[rev-vdW-DF2] pristine (001) facet of monoclinic-phase HfO2, ordered monolayer of the carboxylic acid C7HF5O2 (R-COOH → RCOO* + H*, R = pentafluorophenyl, H* on a surface anion), molecular coverage 2.53 nm⁻², 2 per periodic cell (remark: not checked against measurements; the surface may rebuild to a lower form; includes a rearrangement of the surface): ΔE_rxn per molecule (vs uncoated surface + gas, negative if favourable) = -3.04 eV, reaction energy per unit area relative to the uncoated surface and gas-phase molecules (negative = favorable) = -7.7 eV/nm²
[optB88-vdW on rev-vdW-DF2 geometries] hydroxylated monoclinic ZrO2(-111) with 4.5 bridging OH per nm², ordered monolayer of the silanetriol C4H12O3Si (O-H* + R-Si(OH)3 → O-Si(OH)2R* + H2O, R = butyl), molecular coverage 4.51 nm⁻², 2 per periodic cell (remark: not checked against measurements; the silanes aren't cross-linked; includes a rearrangement of the surface): ΔE_rxn per molecule (vs uncoated surface + gas, negative if favourable) = -1.54 eV
[rev-vdW-DF2] bare tetragonal SrTiO3(001), SrO-ended, ordered monolayer of the sulfonic acid C4H10O3S (R-SO3H → RSO3* + H*, R = butyl, H* on a surface anion), 3.3 molecules per nm², 1 per cell (remark: not checked against measurements): ΔE_rxn per molecule (vs uncoated surface + gas, negative if favourable) = -3.11 eV, reaction energy per unit area relative to the uncoated surface and gas-phase molecules (negative = favorable) = -10.3 eV/nm²
[r2SCAN+rVV10 on rev-vdW-DF2 geometries] bare tetragonal W2N(001), of the β-Mo2N type, ordered monolayer of the amine C4H11N (R-NH2 → RNH2*, R = butyl), 5.46 molecules per nm², 1 per cell (remark: not checked against measurements; the uncoated surface has a lower, rebuilt form): ΔE_rxn per molecule (vs uncoated surface + gas, negative if favourable) = -1.64 eV
[rev-vdW-DF2] pristine Rh(111), ordered monolayer of the phosphonic acid C11H25O3P (R-PO(OH)2 → RPO3H* + ½ H2, R = undecyl), molecular coverage 3.22 nm⁻², 1 per periodic cell (remark: not checked against measurements): ΔE_rxn per molecule (vs uncoated surface + gas, negative if favourable) = -2.29 eV, reaction energy per unit area relative to the uncoated surface and gas-phase molecules (negative = favorable) = -7.4 eV/nm², Φ_bare = 5.46 eV
[optB88-vdW on rev-vdW-DF2 geometries] bare θ-TaN(0001), ending in Ta, ordered monolayer of the phosphonic acid C4H11O3P (R-PO(OH)2 → RPO3H* + ½ H2, R = butyl), 3.84 molecules per nm², 2 per cell (remark: not checked against measurements; the uncoated surface has a lower, rebuilt form; a head's P has sunk onto the metal, so it's no plain phosphonate; a proton has passed between the heads, so the equation gives their average form): ΔE_rxn per molecule (vs uncoated surface + gas, negative if favourable) = -3.80 eV
[BEEF-vdW on rev-vdW-DF2 geometries] bare Ta(110), ordered monolayer of the thiol C7H8S (R-SH → RS* + ½ H2, R = benzyl), 4.35 molecules per nm², 2 per cell (remark: not checked against measurements; a packing with broken molecules is lower, so the layer may not last): ΔE_rxn per molecule (vs uncoated surface + gas, negative if favourable) = -2.58 eV
[rev-vdW-DF2] uncoated MgO(100) substrate, ordered monolayer of the sulfonic acid C6H6O3S (R-SO3H → RSO3* + H*, R = phenyl, H* on a surface anion), molecular coverage 4.55 nm⁻², 2 per periodic cell (remark: not checked against measurements): ΔE_rxn per molecule (vs uncoated surface + gas, negative if favourable) = -2.10 eV, reaction energy per unit area relative to the uncoated surface and gas-phase molecules (negative = favorable) = -9.5 eV/nm²
[rev-vdW-DF2] OH-terminated α-quartz SiO2(0001) with 9.7 geminal OH groups per nm², ordered monolayer of the aminosilane C15H36N2Si (O-H* + R-SiMe2(NMe2) → O-SiMe2R* + HNMe2, R = 11-aminoundecyl), molecular coverage 1.95 nm⁻², 2 per periodic cell (remark: not checked against measurements): ΔE_rxn per molecule (vs uncoated surface + gas, negative if favourable) = -1.26 eV, reaction energy per unit area relative to the uncoated surface and gas-phase molecules (negative = favorable) = -2.5 eV/nm²
[r2SCAN+rVV10 on rev-vdW-DF2 geometries] bare Re(0001), ordered monolayer of the phosphonic acid C8H19O3P (R-PO(OH)2 → RPO3H* + ½ H2, R = octyl), 4.36 molecules per nm², 2 per cell (remark: not checked against measurements): ΔE_rxn per molecule (vs uncoated surface + gas, negative if favourable) = -3.15 eV, Φ_bare = 5.17 eV
[BEEF-vdW on rev-vdW-DF2 geometries] bare Ag(111), ordered monolayer of the phosphonic acid C12H11O3P (R-PO(OH)2 → RPO3H* + ½ H2, R = biphenyl-4-yl), 3.97 molecules per nm², 2 per cell (remark: not checked against measurements): ΔE_rxn per molecule (vs uncoated surface + gas, negative if favourable) = -1.13 eV, Φ_bare = 4.67 eV
[r2SCAN+rVV10 on rev-vdW-DF2 geometries] pristine Nb(110), ordered monolayer of the phosphonic acid C12H27O3P (R-PO(OH)2 → RPO3H* + ½ H2, R = dodecyl), molecular coverage 4.34 nm⁻², 1 per periodic cell (remark: not checked against measurements): ΔE_rxn per molecule (vs uncoated surface + gas, negative if favourable) = -4.25 eV, Φ_bare = 4.68 eV
[rev-vdW-DF2] bare Cu(100), ordered monolayer of the carboxylic acid C7HF5O2 (R-COOH → RCOO* + ½ H2, R = pentafluorophenyl), 3.94 molecules per nm², 2 per cell (remark: not checked against measurements): ΔE_rxn per molecule (vs uncoated surface + gas, negative if favourable) = -1.38 eV, reaction energy per unit area relative to the uncoated surface and gas-phase molecules (negative = favorable) = -5.5 eV/nm², Φ_bare = 4.82 eV
[r2SCAN+rVV10 on rev-vdW-DF2 geometries] adsorbate-free rutile-type SnO2(110), ordered monolayer of the thiol C12H10S (R-SH → RS* + H*, R = biphenyl-4-yl, H* on a surface anion), molecular coverage 4.66 nm⁻², 2 per periodic cell (remark: not checked against measurements; sensitive to the slab's thickness): ΔE_rxn per molecule (vs uncoated surface + gas, negative if favourable) = -2.11 eV
[rev-vdW-DF2] uncoated AlN(10-10) substrate, ordered monolayer of the phosphonic acid C12H11O3P (R-PO(OH)2 → RPO3H* + H*, R = biphenyl-4-yl, H* on a surface anion), molecular coverage 3.24 nm⁻², 1 per periodic cell (remark: not checked against measurements; protons moved, so the layer isn't quite the equation's product): ΔE_rxn per molecule (vs uncoated surface + gas, negative if favourable) = -7.14 eV, reaction energy per unit area relative to the uncoated surface and gas-phase molecules (negative = favorable) = -23.1 eV/nm²
[r2SCAN+rVV10 on rev-vdW-DF2 geometries] uncoated TiN(100) substrate, ordered monolayer of the carboxylic acid C8H8O2 (R-COOH → RCOO* + ½ H2, R = benzyl), molecular coverage 3.2 nm⁻², 2 per periodic cell (remark: not checked against measurements): ΔE_rxn per molecule (vs uncoated surface + gas, negative if favourable) = -2.98 eV, Φ_bare = 2.79 eV
[optB88-vdW on rev-vdW-DF2 geometries] pristine Au(111), ordered monolayer of the phosphonic acid C6H7O3P (R-PO(OH)2 → RPO3* + H2, R = phenyl), molecular coverage 3.92 nm⁻², 2 per periodic cell (remark: not checked against measurements; without the herringbone reconstruction): ΔE_rxn per molecule (vs uncoated surface + gas, negative if favourable) = 0.69 eV
[BEEF-vdW on rev-vdW-DF2 geometries] bare α-Al2O3(0001) slab, ordered monolayer of the phosphonic acid C11H26NO3P (R-PO(OH)2 → RPO3H* + H*, R = 11-aminoundecyl, H* on a surface anion), molecular coverage 5.11 nm⁻², 1 per periodic cell (remark: not checked against measurements; protons moved, so the layer isn't quite the equation's product; includes a rearrangement of the surface): ΔE_rxn per molecule (vs uncoated surface + gas, negative if favourable) = -3.40 eV
[rev-vdW-DF2] pristine Pt(111), ordered monolayer of the sulfonic acid C4H10O3S (R-SO3H → RSO3* + ½ H2, R = butyl), molecular coverage 4.28 nm⁻², 2 per periodic cell (remark: not checked against measurements; includes a rearrangement of the surface): ΔE_rxn per molecule (vs uncoated surface + gas, negative if favourable) = -0.78 eV, reaction energy per unit area relative to the uncoated surface and gas-phase molecules (negative = favorable) = -3.3 eV/nm²
[optB88-vdW on rev-vdW-DF2 geometries] bare Al(111), ordered monolayer of the sulfonic acid C4H10O3S (R-SO3H → RSO3* + ½ H2, R = butyl), 4.15 molecules per nm², 2 per cell (remark: not checked against measurements; a thicker slab binds a little more weakly): ΔE_rxn per molecule (vs uncoated surface + gas, negative if favourable) = -2.72 eV
[BEEF-vdW on rev-vdW-DF2 geometries] uncoated Cu2O(111) substrate, ordered monolayer of the carboxylic acid C12H25NO2 (R-COOH → RCOO* + H*, R = 11-aminoundecyl, H* on a surface anion), molecular coverage 4.84 nm⁻², 3 per periodic cell (remark: not checked against measurements; a non-stoichiometric surface may be more stable; not every molecule is bonded to the surface; protons moved, so the layer isn't quite the equation's product; includes a rearrangement of the surface): ΔE_rxn per molecule (vs uncoated surface + gas, negative if favourable) = -1.82 eV
[r2SCAN+rVV10 on rev-vdW-DF2 geometries] bare hexagonal La2O3(0001), ordered monolayer of the sulfonic acid C4H10O3S (R-SO3H → RSO3* + H*, R = butyl, H* on a surface anion), 3.74 molecules per nm², 2 per cell (remark: not checked against measurements; includes a rearrangement of the surface): ΔE_rxn per molecule (vs uncoated surface + gas, negative if favourable) = -3.13 eV
[BEEF-vdW on rev-vdW-DF2 geometries] uncoated ZrN(100) substrate, ordered monolayer of the thiol C6H6S (R-SH → RS* + ½ H2, R = phenyl), molecular coverage 3.18 nm⁻², 1 per periodic cell (remark: not checked against measurements): ΔE_rxn per molecule (vs uncoated surface + gas, negative if favourable) = -1.92 eV, Φ_bare = 2.71 eV
[rev-vdW-DF2] pristine Pd(111), ordered monolayer of the carboxylic acid C11H5F17O2 (R-COOH → RCOO* + ½ H2, R = 1H,1H,2H,2H-perfluorodecyl), molecular coverage 3.81 nm⁻², 1 per periodic cell (remark: not checked against measurements; r2SCAN+rVV10's magnetism here may be an artefact): ΔE_rxn per molecule (vs uncoated surface + gas, negative if favourable) = -0.84 eV, reaction energy per unit area relative to the uncoated surface and gas-phase molecules (negative = favorable) = -3.2 eV/nm², Φ_bare = 5.60 eV
[BEEF-vdW on rev-vdW-DF2 geometries] uncoated RuAl(110) substrate, ordered monolayer of the phosphonic acid C6H7O3P (R-PO(OH)2 → RPO3H* + ½ H2, R = phenyl), molecular coverage 3.99 nm⁻², 2 per periodic cell (remark: not checked against measurements; r2SCAN+rVV10's magnetism here may be an artefact): ΔE_rxn per molecule (vs uncoated surface + gas, negative if favourable) = -1.84 eV, Φ_bare = 4.91 eV
[r2SCAN+rVV10 on rev-vdW-DF2 geometries] bare W(110), ordered monolayer of the amine C6H7N (R-NH2 → RNH2*, R = phenyl), 3.54 molecules per nm², 1 per cell (remark: not checked against measurements; a ring has leant over, and binds through its carbons): ΔE_rxn per molecule (vs uncoated surface + gas, negative if favourable) = -1.83 eV
[rev-vdW-DF2] uncoated NiAl(110) substrate, ordered monolayer of the thiol C7H8S (R-SH → RS* + ½ H2, R = benzyl), molecular coverage 4.33 nm⁻², 2 per periodic cell (remark: not checked against measurements): ΔE_rxn per molecule (vs uncoated surface + gas, negative if favourable) = -1.57 eV, reaction energy per unit area relative to the uncoated surface and gas-phase molecules (negative = favorable) = -6.8 eV/nm², Φ_bare = 4.92 eV
[optB88-vdW on rev-vdW-DF2 geometries] pristine Ir(111), ordered monolayer of the thiol C11H24OS (R-SH → RS* + ½ H2, R = 11-hydroxyundecyl), molecular coverage 5.24 nm⁻², 1 per periodic cell (remark: not checked against measurements; a thicker slab probably binds a little more strongly): ΔE_rxn per molecule (vs uncoated surface + gas, negative if favourable) = -2.78 eV
[BEEF-vdW on rev-vdW-DF2 geometries] bare wurtzite ZnO(10-10), ordered monolayer of the carboxylic acid C19H38O2 (R-COOH → RCOO* + H*, R = octadecyl, H* on a surface anion), 2.98 molecules per nm², 1 per cell (remark: not checked against measurements): ΔE_rxn per molecule (vs uncoated surface + gas, negative if favourable) = -3.27 eV
[r2SCAN+rVV10 on rev-vdW-DF2 geometries] adsorbate-free rutile-type GeO2(110), ordered monolayer of the sulfonic acid C12H26O3S (R-SO3H → RSO3* + H*, R = dodecyl, H* on a surface anion), molecular coverage 2.8 nm⁻², 1 per periodic cell (remark: not checked against measurements; sensitive to the slab's thickness): ΔE_rxn per molecule (vs uncoated surface + gas, negative if favourable) = -3.60 eV
[r2SCAN+rVV10 on rev-vdW-DF2 geometries] bare CoSi2(111), ending in a Si-Co-Si trilayer, ordered monolayer of the phosphonic acid C4H11O3P (R-PO(OH)2 → RPO3H* + ½ H2, R = butyl), molecular coverage 3.28 nm⁻², 2 per periodic cell (remark: not checked against measurements; a proton has passed between the heads, so the equation gives their average form; includes a rearrangement of the surface): ΔE_rxn per molecule (vs uncoated surface + gas, negative if favourable) = -2.61 eV
[r2SCAN+rVV10 on rev-vdW-DF2 geometries] bare rutile TiO2(110), ordered monolayer of the thiol C6H5F9S (R-SH → RS* + H*, R = 1H,1H,2H,2H-perfluorohexyl, H* on a surface anion), 2.61 molecules per nm², 1 per cell (remark: not checked against measurements; sensitive to the slab's thickness): ΔE_rxn per molecule (vs uncoated surface + gas, negative if favourable) = -1.45 eV